Simulation summary

| Formula | Space group | System | Theory | Result |
|---|---|---|---|---|
| Y4CuZn2Ga | R-3m | (11-20) surface, 9.9 Å film | HSE03 | DOS within ~0.2 eV of E_F 0.893 states/eV per atom |
| SnGe₁₁ | P4̄m2, tetragonal | - | r²SCAN | computed energy gap between occupied and unoccupied states 0.032 eV |